First-principles data

* bond-breaking step HCOOH* → HCO* + OH* on Ru(101̄5) with a pre-adsorbed (Cp) layer of 1.8 nm⁻², 1.69 nm² cell: harmonic transition-state theory on r2SCAN+rVV10//rev-vdW-DF2 (remark: the same calculation in rev-vdW-DF2 missed its lab check on clean surfaces' barriers; any barrier to entering the layer is left out) log10(sr) at 300 °C, with sr the reactive sticking coefficient without blocking by the layer 0.0
* reaction Ir(C2H4)2(Cp)* → Ir(C2H4)2* + (Cp)* on Ir(111) precovered with 5.0 O per nm², 1.61 nm² cell: harmonic transition-state theory on r2SCAN+rVV10//rev-vdW-DF2 (remark: the same calculation in rev-vdW-DF2 missed its lab check on clean surfaces' barriers; any barrier to entering the layer is left out; the saddle is mainly another motion than the bond's breaking; may be too fast, as any rise to the separated fragments isn't counted) log10(sr) at 300 °C, with sr the reactive sticking coefficient without blocking by the layer -2.3
* elementary step chd* → cyclo[CH₂CHCHCHCHCH]* + H* on Mo(110) with coadsorbed I at 5.3 per nm², 1.12 nm² cell, chd: 1,3-cyclohexadiene: harmonic transition-state theory on rev-vdW-DF2 (remark: this method missed its lab check on clean surfaces' barriers; the layer rearranges into a higher form than its reference, and a lower one may exist; any barrier to entering the layer is left out; may be too fast, as any rise to the separated fragments isn't counted) log10(sr) at 300 °C, with sr the reactive sticking coefficient without blocking by the layer -2.4
* reaction chd* → cyclo[CH2CHCHCHCHCH]* + H* on Rh(111) precovered with 1.3 hfac per nm², 1.57 nm² cell, chd: 1,3-cyclohexadiene, hfac: hexafluoroacetylacetonate: harmonic transition-state theory on r2SCAN+rVV10//rev-vdW-DF2 (remark: the same calculation in rev-vdW-DF2 missed its lab check on clean surfaces' barriers; any barrier to entering the layer is left out; the slab's lower magnetic state isn't used; may be too fast, as any rise to the separated fragments isn't counted) log10(sr) at 300 °C, with sr the reactive sticking coefficient without blocking by the layer 0.0
* F loss from NbF₅* to give NbF₄* and F* on the Si-terminated (101̄2) facet of NbSi₂ already carrying 7.8 Cl adatoms per nm², 1.53 nm² cell: harmonic transition-state theory on rev-vdW-DF2 (remark: this method missed its lab check on clean surfaces' barriers; the layer has a lower arrangement that the search missed; the surface itself rearranges; counts from the reactant's rearranged layer; any barrier to entering the layer is left out; may be too fast, as any rise to the separated fragments isn't counted) log10(sr) at 300 °C, with sr the reactive sticking coefficient without blocking by the layer -5.4
* the reaction SiHCl3* → SiCl3* + H* on Co/Si-terminated CoSi(100) precovered with 1.3 iPr-amd per nm², 1.56 nm² cell, iPr-amd: N,N'-diisopropylacetamidinate: harmonic transition-state theory on r2SCAN+rVV10//rev-vdW-DF2 (remark: the same calculation in rev-vdW-DF2 missed its lab check on clean surfaces' barriers; any barrier to entering the layer is left out; the slab's lower magnetic state isn't used; may be too fast, as any rise to the separated fragments isn't counted) log10(sr) at 300 °C, with sr the reactive sticking coefficient without blocking by the layer -2.5